crystal & space group & functional & shear elastic modulus [GPa] & Young's modulus [GPa] \\
\hline
Mg2HgTe3 & Imm2 & r2SCAN+rVV10 & 13 & 35 \\
La3BiO6 & R-3 & r2SCAN & 41 & 110 \\
hexagonal GeN$_{3}$Ti$_{4}$ & P6$_{3}$/mmc & r2SCAN+rVV10 & 144 & 358 \\
trigonal palladium indium selenide (Pd$_{2}$InSe$_{3}$) & P-3m1 & r2SCAN & 22 & 59 \\
As4Se2S & R-3m & r2SCAN+D4 & 23 & 56 \\
trigonal BaCoLa$_{8}$O$_{26}$Si$_{6}$ & P3 & r2SCAN & 47 & 124 \\
rhombohedral thallium barium oxide (Tl$_{2}$BaO$_{2}$) & R-3m & r2SCAN & 11 & 30 \\
hexagonal scandium nickel germanide (ScNi$_{2}$Ge) & P6$_{3}$/mmc & r2SCAN & 73 & 188 \\